formula, space group, functional, remark, ΔE_f [eV atom⁻¹]
MgZnSi2O6, R3, PBEsol+D3(BJ), doubtful: it includes the strain energy of another functional's geometry, -2.57
B2K2O6Zr, No. 166, DFT (PBE), -, -2.65